{"compound": "KAl2O2(PO4)", "space_group": "C2/c, #15", "method": "r2SCAN", "3p orbital population per K atom (occupied states)": 6.0, "centre of gravity of the occupied K 3p states with respect to the top of the valence band [eV]": -11.41, "3p orbital population per Al atom (occupied states)": 0.7, "centre of gravity of the occupied Al 3p states with respect to the top of the valence band [eV]": -4.25, "3p orbital population per P atom (occupied states)": 1.1, "centre of gravity of the occupied P 3p states with respect to the top of the valence band [eV]": -5.85}
{"compound": "Ba4SrAu3", "space_group": "Cc, #9", "method": "r2SCAN", "5p orbital population per Ba atom (occupied states)": 6.0, "centroid of the occupied Ba 5p PDOS (E_F = 0) [eV]": -14.49, "5d orbital population per Au atom (occupied states)": 9.9, "centroid of the occupied Au 5d PDOS (E_F = 0) [eV]": -4.80}
{"compound": "InGa2Bi2", "space_group": "P4/mbm, #127", "method": "r2SCAN+rVV10", "6s orbital population per Bi atom (occupied states)": 1.7, "centroid of the occupied Bi 6s PDOS (E_F = 0) [eV]": -10.62, "6p orbital population per Bi atom (occupied states)": 2.9, "centroid of the occupied Bi 6p PDOS (E_F = 0) [eV]": -2.98}
{"compound": "Ca3Ga2Sn2", "space_group": "Immm", "method": "r2SCAN", "5p orbital population per Sn atom (occupied states)": 3.6, "centroid of the occupied Sn 5p PDOS (E_F = 0) [eV]": -2.19}
{"compound": "NaCuMnCl5", "space_group": "C2/c, #15", "method": "r2SCAN+U+rVV10", "3d orbital population per Cu atom (occupied states)": 9.4, "centre of gravity of the occupied Cu 3d states with respect to the top of the valence band [eV]": -2.02, "3d orbital population per Mn atom (occupied states)": 5.2, "centre of gravity of the occupied Mn 3d states with respect to the top of the valence band [eV]": -2.99, "3p orbital population per Cl atom (occupied states)": 5.6, "centre of gravity of the occupied Cl 3p states with respect to the top of the valence band [eV]": -2.24}
{"compound": "Ca3Hf2ZrP6", "space_group": "C2/m, #12", "method": "r2SCAN", "5d orbital population per Hf atom (occupied states)": 2.8, "4d orbital population per Zr atom (occupied states)": 2.8, "3p orbital population per P atom (occupied states)": 4.3, "centroid of the occupied P 3p PDOS (E_F = 0) [eV]": -2.51}
{"compound": "indium(II) sulfide", "space_group": "C2/m, #12", "method": "r2SCAN+rVV10", "5s orbital population per In atom (occupied states)": 1.1, "centre of gravity of the occupied In 5s states with respect to the top of the valence band [eV]": -5.19, "5p orbital population per In atom (occupied states)": 1.6, "3p orbital population per S atom (occupied states)": 4.6, "centre of gravity of the occupied S 3p states with respect to the top of the valence band [eV]": -2.76}
{"compound": "NiV2(PO4)3", "space_group": "P-1, #2", "method": "r2SCAN+U", "2p orbital population per O atom (occupied states)": 5.0, "centre of gravity of the occupied O 2p states with respect to the top of the valence band [eV]": -4.88}
{"compound": "C12H18O2S", "space_group": "C2", "method": "r2SCAN+rVV10", "3p orbital population per S atom (occupied states)": 2.8, "centre of gravity of the occupied S 3p states with respect to the top of the valence band [eV]": -4.48}
{"compound": "La3Pd5", "space_group": "P-62m", "method": "r2SCAN", "5d orbital population per La atom (occupied states)": 2.0, "centroid of the occupied La 5d PDOS (E_F = 0) [eV]": -2.57, "4f orbital population per La atom (occupied states)": 0.2, "centroid of the occupied La 4f PDOS (E_F = 0) [eV]": -2.54, "4d orbital population per Pd atom (occupied states)": 9.3, "centroid of the occupied Pd 4d PDOS (E_F = 0) [eV]": -3.19}
{"compound": "ordered VTe0.5Se1.5", "space_group": "P-6m2, #187", "method": "r2SCAN+rVV10", "4p orbital population per Se atom (occupied states)": 4.4, "centroid of the occupied Se 4p PDOS (E_F = 0) [eV]": -3.16}
{"compound": "La4NiSn", "space_group": "P2_1/m, #11", "method": "r2SCAN", "5d orbital population per La atom (occupied states)": 2.2, "centroid of the occupied La 5d PDOS (E_F = 0) [eV]": -1.51, "4f orbital population per La atom (occupied states)": 0.1, "centroid of the occupied La 4f PDOS (E_F = 0) [eV]": -1.30, "3d orbital population per Ni atom (occupied states)": 8.8, "centroid of the occupied Ni 3d PDOS (E_F = 0) [eV]": -2.28}